Simulation summary

- Pd₃Ni₂AgIn₂ (R3m): DFT-PBEsol density of states N(E) averaged over approximately E_F ± 0.2 eV 0.572 states/eV per atom
- Nb3Ni4 (I4/mmm), on the lattice of Nb3Pt4: BLYP density of states N(E) averaged over approximately E_F ± 0.2 eV 0.821 states/eV per atom
- CrFe₃ (R3̄m): DFT (LDA) density of states N(E) averaged over approximately E_F ± 0.2 eV 1.163 states/eV per atom, mean Fermi speed 3.025 10⁵ m/s, spin polarization near the Fermi level 21.19 %, highest spin magnetic moment among all atomic sites 1.955 μB
- Ti₂TaRu₃ (Cmmm): DFT (r2SCAN) density of states N(E) averaged over approximately E_F ± 0.2 eV 0.577 states/eV per atom
- Ti₂Co₃Ga (R3̄m), at the lattice parameters of Sc₂Co₃Ga: BEEF-vdW density of states N(E) averaged over approximately E_F ± 0.2 eV 1.050 states/eV per atom
- Sc₂FeIr₂CoAl₂ (P4̄m2): DFT-PBEsol density of states N(E) averaged over approximately E_F ± 0.2 eV 0.775 states/eV per atom, spin polarization near the Fermi level -56.03 %, highest spin magnetic moment among all atomic sites 0.634 μB
- CrPd₃ (I4/mmm), -2.4% biaxial strain in (001), no Poisson relaxation: DFT (r2SCAN) density of states N(E) averaged over approximately E_F ± 0.2 eV 1.165 states/eV per atom, spin polarization near the Fermi level 65.50 %, highest spin magnetic moment among all atomic sites 3.425 μB
- δ′-NbN (P6₃/mmc), at 1.5 gigapascals: SCAN density of states N(E) averaged over approximately E_F ± 0.2 eV 0.293 states/eV per atom, mean Fermi speed 4.426 10⁵ m/s
- PdO₂F (C222₁), +1.5% (010) biaxial strain: r²SCAN+SOC density of states N(E) averaged over approximately E_F ± 0.2 eV 0.473 states/eV per atom, energy difference ΔE with respect to the unstrained lattice 2.431 meV atom⁻¹, average in-plane stress (tensile positive) 2.151 GPa
- Cd₃In (Pm3̄m), +0.8% (001) biaxial strain: WC density of states N(E) averaged over approximately E_F ± 0.2 eV 0.358 states/eV per atom, mean Fermi speed 13.83 10⁵ m/s, average in-plane stress (tensile positive) 0.760 GPa
- Mo₂IrCo₅ (Amm2), +2.25% shear, axes [010] and [100]: rev-vdW-DF2 density of states N(E) averaged over approximately E_F ± 0.2 eV 0.857 states/eV per atom, spin polarization near the Fermi level 2.09 %, highest spin magnetic moment among all atomic sites 0.552 μB, energy difference ΔE with respect to the unstrained lattice 2.287 meV atom⁻¹, tangential stress 2.722 GPa
- WMoRuNi (Pmm2): WC density of states N(E) averaged over approximately E_F ± 0.2 eV 0.963 states/eV per atom, mean Fermi speed 3.431 10⁵ m/s
- TiCo₄Ge₃ (I4/mmm): AM05 density of states N(E) averaged over approximately E_F ± 0.2 eV 0.952 states/eV per atom, spin polarization near the Fermi level -48.59 %, highest spin magnetic moment among all atomic sites 0.600 μB
- TaP₂ (P6/mmm): DFT-PBEsol density of states N(E) averaged over approximately E_F ± 0.2 eV 0.622 states/eV per atom, mean Fermi speed 7.085 10⁵ m/s
- Nb3Pt3Ge2Si (P-62m): DFT (r2SCAN) density of states N(E) averaged over approximately E_F ± 0.2 eV 0.726 states/eV per atom
- NbTa₈ (I4/mmm), at the lattice parameters of NbW₈: OFR2 density of states N(E) averaged over approximately E_F ± 0.2 eV 1.190 states/eV per atom
- XA-type Fe₂CoSi: PBEsol+SOC density of states N(E) averaged over approximately E_F ± 0.2 eV 0.425 states/eV per atom, highest spin magnetic moment among all atomic sites 2.599 μB, maximum on-site orbital magnetic moment (absolute value) 0.048 μB
- V₆SnSi (Pm3̄): hybrid DFT (HSE06) (remark: doubtful: the cells may be in different spin or electronic states, so their differences needn't come from the stated change) density of states N(E) averaged over approximately E_F ± 0.2 eV 1.006 states/eV per atom
- BaRh3Sn2 (P6/mmm), -3% biaxial strain in the (11-20) plane, other dimensions held: hybrid DFT (HSE06) density of states N(E) averaged over approximately E_F ± 0.2 eV 0.225 states/eV per atom, energy difference ΔE with respect to the unstrained lattice 39.70 meV atom⁻¹, average in-plane stress (tensile positive) -11.03 GPa
- Ag₂NiAu (P4/mmm): DFT (LDA) (remark: doubtful: the average over energy may be far from the value at the Fermi level itself, and can even change the other way) density of states N(E) averaged over approximately E_F ± 0.2 eV 0.591 states/eV per atom
- Hf2NbSe2Te4 (P3m1), +4.5% biaxial strain in the (0001) plane: TASK density of states N(E) averaged over approximately E_F ± 0.2 eV 0.298 states/eV per atom
- LiFeO₂ (I4₁/amd): DFT-PBEsol density of states N(E) averaged over approximately E_F ± 0.2 eV 0.648 states/eV per atom, spin polarization near the Fermi level -48.10 %, highest spin magnetic moment among all atomic sites 2.675 μB [lab value: ordered moment = 4.5 μB (tetragonal, for Fe, 77 K)]
- A15 Nb₃Pt (Pm3̄n): DFT (LDA) density of states N(E) averaged over approximately E_F ± 0.2 eV 1.319 states/eV per atom
- LuScSi2 (Amm2): r²SCAN+D3(BJ) density of states N(E) averaged over approximately E_F ± 0.2 eV 0.451 states/eV per atom, mean Fermi speed 5.002 10⁵ m/s